Calculated properties

Formula & Space group & Case & Functional & min. optical phonon freq. at Γ (imag. as negative) [1/cm] \\
\hline
SnGe3S2Se2 & R3m & at 1.5 GPa & r²SCAN & 48.63 \\
MgTa2O6 & P42/mnm & +0.8% uniaxial strain along [110] & MACE-MPA-0+D3(BJ) (machine-learned potential) & 31.56 \\